compound & symmetry & system & theory & result \\
\hline
IrCaLiH$_6$ & F$\bar{4}$3m, No. 216 & - & DSH & calculated smallest direct gap 6.347 eV \\
Cd$_3$MgS$_2$Se$_2$ & R3m, No. 160 & at 6 GPa & DFT-LDA & volume per atom 23.4 Å³/atom \\
Y$_2$S$_2$Te & P$\bar{3}$m1, No. 164 & - & r2SCAN+D3(BJ)+SOC & calculated band gap 1.83 eV \\
Al$_6$Ga$_2$Mn & P$\bar{6}$2m, No. 189 & - & PET-OMat-S (machine-learned potential) & elastic modulus C$_{44}$ 21.54 GPa; polycrystalline Poisson's ratio ν (Hill average) 0.345; polycrystalline longitudinal sound velocity 5.495 km/s; transverse acoustic velocity v$_T$ in polycrystalline form 2.676 km/s; Debye temperature from elastic wave velocities 355.3 K \\